compound & symmetry & system & theory & work function [eV] \\
\hline
HfZrCN & R3m & (11-20) surface, 6.5 Å film & r2SCAN & 3.26 \\